First-principles data

DFT-r2SCAN predicts that SiC (F-43m) (in biaxial tension in (110), equal strains in the plane, free along its normal) has a minimum phonon frequency over q-points commensurate with a small supercell at a biaxial strain of 14% (excluding acoustic modes at Γ, imaginary given as negative) of 6.89 THz.
DFT-r2SCAN predicts that VSi2 (P6222) (C40 structure, in tension along [0001], other stresses relaxed) (remark: run without spin, though a magnetic state lies lower at the highest stress) has a lowest phonon frequency at 17.5% tensile strain (small-supercell wavevectors, translational modes excluded, negative if imaginary) of -0.51 THz.